Te4O9 (R-3) by HSE06 => calculated least direct gap 3.79 eV
tin tetraborate (P2/c) by HSE06 => calculated least direct gap 4.14 eV